Simulation summary

Within PBEsol, IrAl₃(11-20) surface [R-3m] (8.6 Å thick) is found to have an average DOS within approximately ±0.2 eV of the Fermi level of 0.466 states/eV per atom.
Within PBEsol, ordered InP₀.₅As₀.₅ [Pmm2] is found to have an a of 4.234 Å, a length of lattice vector b of 4.234 Å and a c lattice constant of 17.92 Å.
Zr₂AlAsTe₂ [P-4m2] was studied in PBE+D3(BJ), where its C33 equals 113.4 GPa, its C44 equals 79.62 GPa and its ν (Hill average) equals 0.234.
Within r2SCAN+D3(BJ), a neutral Cl-on-As antisite (Cl_As) in Ca₃AsCl₃ [Pm-3m] (28-atom supercell, elemental reference states) (remark: doubtful: it includes the strain energy of another functional's geometry) is found to have an E_f of 1.49 eV.
Fe2TeSO8F2 [C2] was studied in r2SCAN (remark: not the ground state), where its formation energy equals -1.50 eV/atom.
A neutral P vacancy in Ga2PAs [P-4m2] (32-atom cell) was studied in rSCAN (remark: doubtful), where its total spin magnetic moment of the cell equals 0.333 Bohr magnetons and its maximum site-projected spin moment equals 0.038 Bohr magnetons.
Within PBEsol, neutral H in an interstitial position (Hᵢ) in Mg₂ZnO₃ [P-3m1] (biaxial ε_∥ = +3% in (0001) ({111} in cubic indices), 24 atoms/cell, μ_i from the pure elements) is found to have an E_f of 2.55 eV.
Within PBEsol, HfMoCN [P3] is found to have an a of 5.261 Å and a c lattice constant of 5.833 Å.